Calculated properties

RbAg2Cl3 (space group Immm) | GAM | calculated bandgap energy 1.97 eV
Sb4O4TeS (space group Cmmm, No. 65) | r²SCAN | lowest q = 0 optical phonon frequency ν_opt (minus sign if imaginary) -133.8 cm^-1
ordered Mg0.2Cd0.4Zn0.4O (space group R3m, No. 160) | SevenNet-0+D3(BJ) (machine-learned potential) | shear modulus (VRH average) 26.55 GPa | Young's modulus E in the Hill approximation 73.86 GPa | c11 154.1 GPa | c12 85.79 GPa | c13 85.39 GPa | c33 202.8 GPa
L10 CrPt | WC | calculated bandgap energy 0.00 eV